amorphous ternary oxide containing gallium and zinc in a mole ratio of 1 to 1, Zn atom (bonded to 4 O at 1.87 to 2.21 Å), defect-free, quenched sample 7 / HSE06 on r²SCAN geometries (remark: such values missed their lab check; a learned potential made the glass) / quadrupole coupling C_Q of ⁶⁷Zn: 34.6 MHz
amorphous ternary oxide containing gallium and zinc in a mole ratio of 1 to 5, Zn atom (bonded to 5 O; to 4 O without the defect; 3.67 Å from the defect) at interstitial H (charge -1; as H on metal; nearest metals Zn at 1.6 Å, Zn at 1.7 Å, Zn at 2.7 Å, Zn at 2.9 Å and Zn at 3.0 Å) / LAK on r²SCAN geometries (remark: such values missed their lab check; a learned potential made the glass; usually not the lowest form at this charge; includes a lasting rearrangement of the glass; the sign means little, as η is near 1) / quadrupole coupling C_Q of ⁶⁷Zn: 16.0 MHz